Relaxed structures from a DFT study of these cases:
- bis(cyclopentadienyl)nickel adsorbed on a full inhibitor layer of (dimethylamino)trimethylsilane (bound by SiMe3(NMe2) + H* → SiC3H9* + C2H7N; 2.8 per nm²) on amorphous SiO2 with 4.1 OH per nm²
- the reaction O-H* + NiCp2 → O-Ni(C5H5)* + CpH (NiCp2 = bis(cyclopentadienyl)nickel) at a full inhibitor layer of (dimethylamino)trimethylsilane (bound by SiMe3(NMe2) + H* → SiC3H9* + C2H7N; 2.8 per nm²) on amorphous SiO2 with 4.1 OH per nm²
- the reaction O-[C3H9Si]* + NiCp2 → O-Ni(C5H5)* + [C3H9Si]C5H5 (NiCp2 = bis(cyclopentadienyl)nickel) at a full inhibitor layer of (dimethylamino)trimethylsilane (bound by SiMe3(NMe2) + H* → SiC3H9* + C2H7N; 2.8 per nm²) on amorphous SiO2 with 4.1 OH per nm²
- bis(cyclopentadienyl)nickel adsorbed on a full inhibitor layer of (dimethylamino)trimethylsilane (bound by SiMe3(NMe2) + H* → SiC3H9* + C2H7N; 2.8 per nm²), less one molecule per cell, on amorphous SiO2 with 4.1 OH per nm²
- the reaction O-H* + NiCp2 → O-Ni(C5H5)* + CpH (NiCp2 = bis(cyclopentadienyl)nickel) at a full inhibitor layer of (dimethylamino)trimethylsilane (bound by SiMe3(NMe2) + H* → SiC3H9* + C2H7N; 2.8 per nm²), less one molecule per cell, on amorphous SiO2 with 4.1 OH per nm²
- the reaction O-[C3H9Si]* + NiCp2 → O-Ni(C5H5)* + [C3H9Si]C5H5 (NiCp2 = bis(cyclopentadienyl)nickel) at a full inhibitor layer of (dimethylamino)trimethylsilane (bound by SiMe3(NMe2) + H* → SiC3H9* + C2H7N; 2.8 per nm²), less one molecule per cell, on amorphous SiO2 with 4.1 OH per nm²

They can include metastable forms and reference structures, such as a clean host or a free molecule. Learned potentials proposed many of the starting structures, and made any amorphous part.

A slab (C22H54NiO60Si33, net moment 2 μB), relaxed in r2SCAN+rVV10 with the first 34 atoms held:
170
Lattice="12.0481 0 0 -0.1842 12.0409 0 0 0 30" pbc="T T F"
H 6.495 8.504 6
H 1.397 2.37 6.221
H 5.891 4.253 6.189
H 11.44 11.547 6.235
O 0.269 11.591 6.618
O 0.771 2.226 6.933
O 8.161 3.645 7.092
H 10.633 4.226 7.212
Si 6.606 3.958 7.436
Si 6.571 8.685 7.449
Si 0.771 0.764 7.654
O 7.192 10.182 7.744
H 2.94 4.14 7.884
Si 9.444 3.98 8.027
O 5.941 2.668 8.148
O 7.549 7.546 8.092
O 5.076 8.57 8.086
O 2.237 0.405 8.21
O 6.488 5.182 8.481
O 9.145 0.083 8.704
O 11.695 0.874 8.784
O 9.067 5.368 8.81
O 3.884 10.753 8.875
O 9.703 2.679 8.951
Si 7.654 6.183 8.968
Si 7.948 10.878 9.001
Si 3.326 0.06 9.346
Si 10.2 1.178 9.301
Si 4.285 9.267 9.312
O 8.806 9.659 9.647
O 2.968 8.441 9.835
O 6.863 11.426 10.101
O 5.329 9.28 10.562
O 2.308 11.819 10.685
Si 3.032 4.311 9.322
O 3.086 5.907 9.433
Si 5.359 2.511 9.65
O 4.473 1.159 9.663
O 4.38 3.734 9.998
O 1.804 3.643 10.14
O 7.359 6.437 10.553
Si 2.851 7.014 10.555
O 6.583 2.641 10.703
O 10.333 1.099 10.911
O 1.375 6.725 11.179
Si 9.217 9.476 11.212
O 11.754 3.276 11.533
O 10.693 10.053 11.467
O 4.109 7.04 11.596
Si 1.323 3.343 11.658
Si 7.125 11.476 11.71
O 9.063 3.19 11.782
O 9.018 7.973 11.755
Si 10.478 2.37 11.913
Si 7.597 2.474 11.941
Si 4.964 8.409 11.914
Si 7.673 7.086 12.013
Si 2.001 0.319 12.123
O 7.882 0.891 12.075
O 8.23 10.39 12.087
O 1.995 1.954 12.19
O 0.3 11.899 12.359
O 6.397 7.985 12.512
O 1.716 4.603 12.636
Si 1.134 6.138 12.681
O 5.925 11.153 12.743
O 3.966 9.275 12.837
Si 11.347 10.716 12.79
O 7.915 6.046 13.213
O 11.701 6.069 13.345
O 2.75 11.657 13.251
O 10.726 1.925 13.44
O 7.01 2.957 13.361
O 0.141 9.491 13.412
O 1.86 7.31 13.55
O 10.252 11.393 13.799
H 9.323 3.97 13.924
Si 3.367 10.304 13.926
H 4.641 3.644 14.105
H 4.141 6.55 14.155
H 3.898 2.062 14.275
Si 1.097 8.542 14.306
Si 5.953 11.358 14.373
Si 10.155 0.821 14.485
O 6.104 0.894 14.609
Si 7.21 2.079 14.731
O 8.638 1.307 14.792
C 4.077 3.006 14.789
O 8.984 4.257 14.779
Si 8.441 5.806 14.753
O 2.263 9.532 14.825
Si 11.316 6.471 14.901
O 9.745 6.786 14.949
O 4.556 10.747 14.914
H 3.112 3.477 14.958
H 1.854 1.157 15.183
C 4.296 6.374 15.226
O 7.186 10.709 15.168
H 5.015 5.55 15.273
O 0.087 7.823 15.343
H 5.714 8.104 15.634
H 1.011 2.603 15.735
H 2.339 5.279 15.677
O 10.901 0.83 15.896
O 11.764 5.288 15.903
C 3.007 6.092 15.921
O 7.42 6.084 15.938
C 4.811 7.588 15.926
O 6.669 2.869 16.03
H 9.879 9.854 16.006
H 0.131 10.337 16.034
C 1.456 1.661 16.068
Si 5.023 2.732 16.379
H 8.852 8.534 16.532
H 4.321 0.313 16.598
H 2.301 1.888 16.713
C 9.155 9.556 16.767
Si 7.693 10.689 16.764
Si 0.164 0.608 16.875
C 2.809 7.022 16.876
C 3.924 7.947 16.881
C 0.432 10.848 16.946
H 10.181 3.059 17.077
H 1.508 10.704 17.067
H 9.23 0.727 17.266
C 4.641 1.119 17.256
H 9.083 4.395 17.322
H 7.518 1.04 17.447
H 4.888 5.003 17.451
Si 11.461 5.099 17.53
H 1.956 7.1 17.533
H 3.991 8.807 17.53
C 8.29 0.282 17.569
H 6.106 9.001 17.594
H 5.369 10.599 17.557
C 10.007 3.948 17.688
C 4.608 3.976 17.676
Ni 6.988 6.35 17.694
H 9.669 9.554 17.731
H 5.522 0.781 17.805
H 3.529 3.959 17.835
C 6.285 10.053 17.783
H -0.076 10.349 17.773
H 1.248 3.458 17.949
H 10.243 7.247 17.866
H -0.069 7.476 17.937
H 3.861 1.283 18.004
C 11.17 6.807 18.237
C 0.904 4.392 18.39
H 1.736 5.096 18.386
H 8.351 0.058 18.641
C 11.806 1.089 18.627
H 5.079 3.675 18.613
H 9.843 3.622 18.719
H 11.487 2.117 18.766
H 6.501 10.183 18.846
H 11.021 0.434 19.015
H 0.649 0.925 19.241
H 11.134 6.8 19.33
H 8.355 8.295 19.315
H 0.648 4.187 19.434
H 9.252 5.762 19.354
C 8.227 6.069 19.425
C 7.75 7.406 19.408
H 7.155 4.122 19.492
C 7.112 5.2 19.512
C 6.335 7.357 19.519
H 5.663 8.197 19.53
H 4.926 5.656 19.641
C 5.943 6.004 19.583

A slab (C17H48NiO60Si33, net moment 2 μB), relaxed in r2SCAN+rVV10 with the first 34 atoms held:
159
Lattice="12.0481 0 0 -0.1842 12.0409 0 0 0 30" pbc="T T F"
H 6.495 8.504 6
H 1.397 2.37 6.221
H 5.891 4.253 6.189
H 11.44 11.547 6.235
O 0.269 11.591 6.618
O 0.771 2.226 6.933
O 8.161 3.645 7.092
H 10.633 4.226 7.212
Si 6.606 3.958 7.436
Si 6.571 8.685 7.449
Si 0.771 0.764 7.654
O 7.192 10.182 7.744
H 2.94 4.14 7.884
Si 9.444 3.98 8.027
O 5.941 2.668 8.148
O 7.549 7.546 8.092
O 5.076 8.57 8.086
O 2.237 0.405 8.21
O 6.488 5.182 8.481
O 9.145 0.083 8.704
O 11.695 0.874 8.784
O 9.067 5.368 8.81
O 3.884 10.753 8.875
O 9.703 2.679 8.951
Si 7.654 6.183 8.968
Si 7.948 10.878 9.001
Si 3.326 0.06 9.346
Si 10.2 1.178 9.301
Si 4.285 9.267 9.312
O 8.806 9.659 9.647
O 2.968 8.441 9.835
O 6.863 11.426 10.101
O 5.329 9.28 10.562
O 2.308 11.819 10.685
Si 3.032 4.304 9.325
O 3.078 5.9 9.445
Si 5.359 2.504 9.647
O 4.471 1.156 9.659
O 4.381 3.728 10.002
O 1.8 3.633 10.138
O 7.342 6.438 10.539
Si 2.868 7.018 10.56
O 6.587 2.602 10.693
O 10.358 1.105 10.91
O 1.404 6.759 11.217
Si 9.185 9.475 11.226
O 10.644 10.069 11.531
O 11.752 3.287 11.558
O 4.125 7.043 11.596
O 9.061 3.194 11.737
Si 1.322 3.339 11.658
O 9.021 7.96 11.742
Si 7.112 11.491 11.713
Si 10.469 2.379 11.912
Si 7.619 2.452 11.919
Si 4.983 8.402 11.923
Si 7.682 7.066 11.995
Si 1.975 0.309 12.113
O 7.953 0.876 12.06
O 8.154 10.346 12.101
O 1.977 1.942 12.186
O 0.271 11.9 12.364
O 6.415 7.961 12.515
O 1.739 4.597 12.629
Si 1.18 6.136 12.701
O 5.88 11.29 12.743
Si 11.329 10.725 12.84
O 4.014 9.266 12.886
O 7.961 5.974 13.136
O 2.706 11.606 13.221
O 6.996 2.902 13.326
O 11.727 6.087 13.315
O 0.153 9.496 13.442
O 10.682 1.953 13.457
H 4.443 3.251 13.641
O 1.902 7.274 13.629
Si 3.356 10.301 13.938
O 10.26 11.418 13.875
H 9.707 3.9 14.237
Si 1.109 8.533 14.328
H 3.895 1.771 14.438
Si 5.915 11.403 14.384
Si 10.15 0.862 14.543
C 3.99 2.847 14.551
H 2.987 3.276 14.612
Si 8.479 5.749 14.67
O 6.15 0.903 14.791
Si 7.207 2.136 14.755
O 9.003 4.204 14.819
O 8.639 1.357 14.886
Si 11.337 6.458 14.872
O 9.763 6.744 14.895
O 2.276 9.512 14.869
O 4.497 10.838 14.924
H 1.757 0.479 15.1
O 7.095 10.58 15.097
H 4.896 5.696 15.196
O 0.1 7.799 15.36
O 11.791 5.25 15.833
O 7.403 6.053 15.797
O 10.944 0.927 15.936
O 6.618 3.128 15.887
H 1.774 1.959 16.037
Si 4.962 3.393 16.046
H 3.413 5.248 16.038
C 1.698 0.874 16.115
C 4.506 5.209 16.093
H 9.53 9.381 16.136
H 11.611 10.065 16.102
H 8.411 8.108 16.585
H 2.574 0.508 16.654
Si 7.34 10.314 16.725
C 8.74 9.115 16.839
Si 0.113 0.347 16.904
H 4.803 5.815 16.951
H 5.468 8.7 16.988
C -0.149 10.54 17.037
H 10.479 2.917 17.217
H 8.866 0.31 17.306
H 4.579 1.353 17.322
H 0.833 10.15 17.317
H 9.368 4.249 17.435
H 4.951 10.336 17.398
H 7.14 0.61 17.506
H 1.617 3.548 17.503
Si 11.69 5.044 17.479
Ni 7.04 5.924 17.548
C 5.776 9.627 17.478
C 4.537 2.414 17.581
C 7.742 11.901 17.627
C 10.316 3.835 17.784
H 9.174 9.098 17.841
H 11.183 10.218 17.794
H 2.058 5.204 17.924
H 10.443 7.157 17.924
H 3.55 2.622 17.994
H 0.133 7.397 18.042
C 1.3 4.43 18.061
C 11.372 6.702 18.277
H 5.282 2.581 18.361
H 5.937 9.421 18.539
C 11.967 1.019 18.63
H 0.145 2.079 18.723
H 7.821 11.68 18.697
H 10.215 3.57 18.84
H 10.953 0.854 19.002
H 1.28 4.167 19.122
H 5.006 4.632 19.129
H 7.51 3.647 19.204
C 5.912 5.206 19.235
H 5.154 7.302 19.231
H 0.604 0.471 19.285
C 7.231 4.687 19.278
C 5.989 6.622 19.286
H 9.201 5.729 19.411
C 8.127 5.788 19.375
H 11.316 6.612 19.365
C 7.36 6.982 19.377
H 7.753 7.986 19.405

A slab (C12H44O60Si33), relaxed in r2SCAN+rVV10 with the first 34 atoms held:
149
Lattice="12.0481 0 0 -0.1842 12.0409 0 0 0 27.5" pbc="T T F"
H 6.495 8.504 6
H 1.397 2.37 6.221
H 5.891 4.253 6.189
H 11.44 11.547 6.235
O 0.269 11.591 6.618
O 0.771 2.226 6.933
O 8.161 3.645 7.092
H 10.633 4.226 7.212
Si 6.606 3.958 7.436
Si 6.571 8.685 7.449
Si 0.771 0.764 7.654
O 7.192 10.182 7.743
H 2.94 4.14 7.884
Si 9.444 3.98 8.027
O 5.941 2.668 8.148
O 7.549 7.546 8.092
O 5.076 8.57 8.086
O 2.237 0.405 8.21
O 6.488 5.182 8.481
O 9.145 0.083 8.704
O 11.695 0.874 8.784
O 9.067 5.368 8.81
O 3.884 10.753 8.875
O 9.703 2.679 8.951
Si 7.654 6.183 8.968
Si 7.948 10.878 9
Si 3.326 0.06 9.347
Si 10.2 1.178 9.301
Si 4.285 9.267 9.312
O 8.806 9.659 9.647
O 2.968 8.441 9.835
O 6.863 11.426 10.101
O 5.329 9.28 10.562
O 2.308 11.819 10.685
Si 3.009 4.307 9.33
O 3.019 5.901 9.474
O 4.469 1.163 9.661
Si 5.356 2.517 9.656
O 4.37 3.741 9.99
O 1.786 3.621 10.148
O 7.356 6.452 10.532
Si 2.85 7.028 10.589
O 6.553 2.638 10.746
O 10.351 1.097 10.907
Si 9.2 9.503 11.214
O 1.406 6.78 11.3
O 10.672 10.094 11.442
O 11.76 3.266 11.607
O 4.13 7.045 11.599
Si 1.334 3.335 11.679
O 9.051 7.991 11.738
Si 7.105 11.5 11.712
O 9.057 3.186 11.751
Si 10.461 2.359 11.92
Si 5.004 8.394 11.926
Si 7.603 2.47 11.963
Si 7.731 7.072 11.977
Si 2.01 0.325 12.12
O 7.931 0.891 12.059
O 8.166 10.367 12.093
O 2.031 1.957 12.206
O 0.295 11.941 12.346
O 6.438 7.924 12.516
O 1.763 4.587 12.649
Si 11.383 10.715 12.75
O 5.861 11.313 12.729
Si 1.204 6.12 12.779
O 4.035 9.264 12.89
O 8.132 5.949 13.05
O 2.743 11.636 13.235
O 0.267 9.487 13.252
O 7.033 2.896 13.415
O 10.665 1.891 13.454
O 11.78 6.023 13.472
O 1.917 7.259 13.712
O 10.281 11.331 13.785
Si 3.379 10.313 13.936
H 10.024 3.759 14.182
Si 1.12 8.58 14.281
Si 5.911 11.4 14.377
Si 10.146 0.741 14.491
Si 8.659 5.583 14.541
H 4.087 2.965 14.674
O 9.272 4.085 14.683
O 6.076 0.909 14.8
O 8.619 1.171 14.831
Si 7.243 2.033 14.794
H 4.719 4.613 14.822
O 2.27 9.556 14.85
O 4.52 10.801 14.946
Si 11.404 6.525 15.003
O 9.803 6.649 15.001
O 7.134 10.574 14.982
H 1.688 1.405 15.194
O 0.013 7.997 15.303
C 4.27 3.783 15.375
O 7.434 5.646 15.584
H 9.515 8.934 15.58
H 3.299 4.114 15.75
O 10.918 0.751 15.876
H 1.003 2.896 15.852
H 7.282 4.769 15.971
C 1.388 1.909 16.12
O 6.915 2.956 16.086
O -0.011 5.56 16.134
H 6.421 7.762 16.085
H 2.923 6.473 16.193
C 9.268 9.495 16.479
Si 7.481 9.97 16.5
H 9.908 10.379 16.51
H 0.86 10.68 16.492
H 2.291 2.04 16.713
Si 5.394 3.269 16.767
C 6.333 8.55 16.836
H 2.299 7.967 16.895
H 5.296 8.896 16.853
Si 0.094 0.882 16.968
H 4.566 0.934 17.063
C 2.434 6.899 17.072
H 9.511 8.868 17.34
C 0.574 11.236 17.386
H 7.906 0.192 17.502
H 5.806 5.621 17.505
Si 0.837 6.037 17.509
C 4.79 1.784 17.709
H 6.555 8.098 17.807
C 7.198 11.31 17.764
H 3.134 6.799 17.907
H -0.161 10.642 17.934
H 6.136 11.535 17.869
H 1.896 3.834 17.973
C 5.637 4.656 17.984
H 11.591 8.089 17.964
H 1.467 11.323 18.011
H 3.885 2.044 18.266
H 10.868 2.566 18.26
H 5.54 1.478 18.44
C 11.35 1.612 18.483
C 1.256 4.533 18.513
C 11.789 7.163 18.507
H 4.74 4.74 18.604
H 6.478 4.453 18.653
H 10.832 6.69 18.74
H 7.563 10.984 18.742
H 10.573 0.923 18.825
H 0.37 3.995 18.845
H 0.004 1.757 19.306
H 1.799 4.861 19.404
H 0.223 7.427 19.452

A slab (C22H54NiO60Si33), relaxed in r2SCAN+rVV10 with the first 34 atoms held:
170
Lattice="12.0481 0 0 -0.1842 12.0409 0 0 0 30" pbc="T T F"
H 6.495 8.504 6
H 1.397 2.37 6.221
H 5.891 4.253 6.189
H 11.44 11.547 6.235
O 0.269 11.591 6.618
O 0.771 2.226 6.933
O 8.161 3.645 7.092
H 10.633 4.226 7.212
Si 6.606 3.958 7.436
Si 6.571 8.685 7.449
Si 0.771 0.764 7.654
O 7.192 10.182 7.744
H 2.94 4.14 7.884
Si 9.444 3.98 8.027
O 5.941 2.668 8.148
O 7.549 7.546 8.092
O 5.076 8.57 8.086
O 2.237 0.405 8.21
O 6.488 5.182 8.481
O 9.145 0.083 8.704
O 11.695 0.874 8.784
O 9.067 5.368 8.81
O 3.884 10.753 8.875
O 9.703 2.679 8.951
Si 7.654 6.183 8.968
Si 7.948 10.878 9.001
Si 3.326 0.06 9.346
Si 10.2 1.178 9.301
Si 4.285 9.267 9.312
O 8.806 9.659 9.647
O 2.968 8.441 9.835
O 6.863 11.426 10.101
O 5.329 9.28 10.562
O 2.308 11.819 10.685
Si 2.998 4.31 9.335
O 2.978 5.901 9.517
O 4.47 1.167 9.666
Si 5.36 2.523 9.666
O 4.364 3.747 9.985
O 1.774 3.615 10.148
O 7.327 6.461 10.517
Si 2.828 7.042 10.623
O 6.539 2.662 10.785
O 10.368 1.087 10.901
Si 9.195 9.501 11.22
O 1.401 6.794 11.383
O 10.664 10.074 11.493
O 11.752 3.279 11.632
O 4.115 7.068 11.625
O 9.082 3.176 11.743
Si 1.326 3.333 11.679
O 9.046 7.981 11.721
Si 7.111 11.509 11.72
Si 10.471 2.332 11.932
Si 5.002 8.411 11.932
O 7.95 0.897 12.021
Si 7.624 2.475 11.981
Si 7.717 7.077 11.951
Si 1.987 0.325 12.099
O 8.17 10.371 12.105
O 2.015 1.951 12.196
O 0.282 11.92 12.311
O 6.447 7.951 12.493
O 1.776 4.57 12.664
Si 11.432 10.672 12.778
O 5.904 11.345 12.792
Si 1.226 6.096 12.857
O 4.074 9.296 12.917
O 8.074 5.928 13.002
O 0.358 9.445 13.207
O 2.71 11.617 13.193
O 10.723 1.81 13.435
O 7.145 2.877 13.472
O 11.841 5.947 13.637
O 1.964 7.219 13.79
H 10.334 4.169 13.922
Si 3.365 10.342 13.93
O 10.441 11.267 13.935
Si 1.165 8.562 14.297
Si 5.888 11.448 14.44
Si 10.242 0.718 14.538
O 9.566 4.224 14.497
Si 8.693 5.603 14.466
H 1.446 0.986 14.587
H 5.915 7.597 14.682
O 8.679 1.006 14.784
H 4.245 2.827 14.829
O 6.156 0.945 14.883
Si 7.389 2.011 14.856
H 5.352 4.203 14.907
H 3.611 4.467 14.929
O 9.726 6.815 14.865
O 2.302 9.548 14.869
O 4.43 10.958 14.945
Si 11.311 6.596 15.073
O 6.923 10.481 15.196
C 4.41 3.807 15.281
O 0.02 8.025 15.3
C 1.683 1.239 15.618
O 7.535 5.466 15.559
H 4.5 8.203 15.567
H 1.687 2.329 15.675
C 5.556 7.937 15.651
H 2.691 0.87 15.815
H 7.386 4.506 15.819
O 10.984 0.932 15.953
H 11.823 10.212 16.019
O 7.328 2.968 16.123
H 8.875 8.501 16.201
H 5.634 7.082 16.319
O 11.661 5.752 16.41
Si 6.558 9.33 16.361
Si 0.359 0.519 16.7
H 10.27 3.204 16.938
H 1.947 4.45 16.888
H 2.383 6.694 16.879
C 0.198 10.721 16.881
C 8.201 8.789 17.006
H 6.387 0.809 17.101
Si 4.324 3.756 17.143
H 1.201 10.333 17.061
H 3.973 1.413 17.47
H 8.797 5.366 17.524
H 1.739 8.211 17.497
H 4.66 10.524 17.484
H 6.255 5.312 17.629
H 8.668 9.601 17.571
C 2.537 3.943 17.652
C 1.814 7.141 17.697
H 8.092 7.932 17.675
H 10.793 8.485 17.685
H 11.625 10.456 17.74
H 2.066 2.982 17.836
C 5.579 10.025 17.795
C 6.054 1.395 17.941
C 9.72 3.347 17.855
H 4.672 6.045 17.9
Si 0.1 6.399 17.891
C 4.717 2.042 17.979
Ni 7.696 2.744 17.98
C 5.254 5.126 18.011
C 8.927 4.512 18.171
C 10.987 7.737 18.449
H 5.294 9.179 18.43
H 6.156 10.713 18.413
C 0.487 1.14 18.454
H 0.235 2.186 18.611
H 2.467 4.523 18.572
H 2.401 7.018 18.611
H 1.526 0.991 18.77
H 10.033 7.324 18.778
C 9.588 2.434 18.911
H 0.259 4.107 18.921
H 10.02 1.45 18.97
H 11.92 0.536 19.125
H 5.316 4.905 19.08
C 6.525 1.262 19.234
C 0.011 5.114 19.241
H 11.44 8.245 19.307
C 4.462 2.206 19.432
C 8.315 4.313 19.415
H 7.365 0.649 19.53
H 11.057 5.095 19.672
H 3.569 2.658 19.842
C 8.675 3.005 19.852
H 7.646 4.991 19.921
H 0.711 5.392 20.035
C 5.543 1.812 20.146
H 8.351 2.547 20.774
H 5.659 1.877 21.219

A slab (C14H40NiO60Si32, net moment 2 μB), relaxed in r2SCAN+rVV10 with the first 34 atoms held:
147
Lattice="12.0481 0 0 -0.1842 12.0409 0 0 0 30" pbc="T T F"
H 6.495 8.504 6
H 1.397 2.37 6.221
H 5.891 4.253 6.189
H 11.44 11.547 6.235
O 0.269 11.591 6.618
O 0.771 2.226 6.933
O 8.161 3.645 7.092
H 10.633 4.226 7.212
Si 6.606 3.958 7.436
Si 6.571 8.685 7.449
Si 0.771 0.764 7.654
O 7.192 10.182 7.744
H 2.94 4.14 7.884
Si 9.444 3.98 8.027
O 5.941 2.668 8.148
O 7.549 7.546 8.092
O 5.076 8.57 8.086
O 2.237 0.405 8.21
O 6.488 5.182 8.481
O 9.145 0.083 8.704
O 11.695 0.874 8.784
O 9.067 5.368 8.81
O 3.884 10.753 8.875
O 9.703 2.679 8.951
Si 7.654 6.183 8.968
Si 7.948 10.878 9.001
Si 3.326 0.06 9.346
Si 10.2 1.178 9.301
Si 4.285 9.267 9.312
O 8.806 9.659 9.647
O 2.968 8.441 9.835
O 6.863 11.426 10.101
O 5.329 9.28 10.562
O 2.308 11.819 10.685
Si 3.017 4.307 9.331
O 3.021 5.901 9.475
O 4.472 1.164 9.664
Si 5.363 2.516 9.658
O 4.381 3.744 9.991
O 1.8 3.616 10.152
O 7.34 6.46 10.524
Si 2.841 7.028 10.59
O 6.569 2.64 10.746
O 10.339 1.081 10.904
Si 9.199 9.509 11.219
O 1.391 6.771 11.29
O 10.658 10.108 11.488
O 11.762 3.239 11.575
O 4.122 7.045 11.6
Si 1.331 3.323 11.676
O 9.05 7.991 11.723
Si 7.098 11.491 11.716
O 9.077 3.168 11.819
Si 10.487 2.322 11.933
Si 4.996 8.394 11.923
O 7.936 0.877 12.048
Si 7.604 2.449 11.974
Si 7.719 7.092 11.959
Si 2.005 0.316 12.122
O 8.157 10.359 12.102
O 2.03 1.948 12.208
O 0.291 11.931 12.345
O 6.434 7.938 12.511
O 1.722 4.581 12.654
Si 1.162 6.113 12.768
Si 11.394 10.71 12.793
O 5.868 11.314 12.753
O 4.037 9.266 12.884
O 8.114 5.965 13.025
O 2.726 11.613 13.237
O 0.283 9.475 13.263
O 10.715 1.84 13.446
O 7.05 2.875 13.428
O 11.732 6.046 13.458
H 9.391 3.8 13.682
O 1.904 7.23 13.701
Si 3.375 10.299 13.938
O 10.356 11.317 13.902
Si 1.124 8.55 14.286
Si 5.906 11.404 14.402
Si 10.194 0.761 14.543
Si 8.612 5.653 14.535
O 9.348 4.205 14.555
O 6.093 0.906 14.84
O 8.647 1.143 14.82
Si 7.264 2.021 14.827
O 2.295 9.503 14.851
O 4.506 10.807 14.95
Si 11.35 6.513 14.999
O 7.102 10.549 15.04
H 1.915 1.155 15.051
O 9.744 6.709 15.054
O 0.012 7.963 15.303
H 6.844 4.924 15.578
O 7.365 5.743 15.563
H 1.327 2.643 15.788
O 10.954 0.901 15.946
C 1.644 1.618 16.003
H 2.958 5.737 15.989
H 0.092 10.355 16.028
O 7.04 3 16.06
O 11.94 5.534 16.143
H 9.423 8.87 16.056
H 2.665 7.43 16.385
H 6.385 7.827 16.385
H 2.555 1.657 16.605
Si 7.352 10.096 16.627
H 9.775 10.496 16.643
Si 0.285 0.653 16.83
C 2.609 6.413 16.774
C 9.136 9.624 16.79
H 5.167 8.99 16.934
C 0.456 10.872 16.914
C 6.211 8.686 17.037
H 1.521 10.659 17.019
Si 0.926 5.926 17.412
H 7.847 0.357 17.492
H 10.547 3.705 17.492
Ni 7.749 3.614 17.573
H 3.326 6.349 17.599
H 5.966 11.924 17.619
H 9.233 6.028 17.697
C 6.993 11.566 17.727
H -0.107 8.146 17.84
H 9.344 9.223 17.786
H -0.064 10.434 17.768
H 1.477 3.55 17.961
H 6.367 8.356 18.069
C 9.737 3.907 18.176
C 9.037 5.139 18.276
C 0.157 7.275 18.441
C 1.159 4.44 18.504
C 12.018 1.154 18.595
H 11.713 2.185 18.745
H 7.146 11.299 18.777
H 11.305 6.915 18.946
H 11.252 0.498 19.016
C 9.096 2.967 19.037
H 0.259 4.201 19.071
H 0.884 0.993 19.174
H 9.365 1.93 19.156
H 1.944 4.679 19.228
C 7.956 4.961 19.184
H 0.859 7.601 19.214
H 7.217 5.705 19.44
C 7.996 3.62 19.66
H 7.298 3.168 20.347
